orthorhombic Rh$_{3}$V$_{12}$Si in Pmmm, No. 47
functional: r²SCAN
remark: metallic, and in good metals electrons carry most of the heat
K/μ: 2.02
longitudinal sound velocity: 7.13 km s⁻¹
transverse wave speed c$_{T}$: 3.89 km s⁻¹
average sound velocity: 4.34 km s⁻¹
θ$_{D}$: 547 K
κ$_{L}$,min: 1.5 W m-1 K-1